orthorhombic AgCuFeAlTe$_{4}$ (Pmm2) | r2SCAN+rVV10 | energy of formation -0.20 eV per atom
monoclinic Ru$_{3}$P$_{4}$ (Pm) | r2SCAN+rVV10 | energy of formation -0.61 eV per atom
Er6CoBr10 (P-1) | r2SCAN+rVV10 (remark: 4f moments left out; the magnetic order is undecided) | net moment 0.06 μB per atom
tetragonal Mn$_{2}$TaO$_{6}$ (P4$_{2}$nm) | r2SCAN | density 6.86 g/cm³ | energy above competing phases 17 meV/atom | cohesive energy 5.93 eV/atom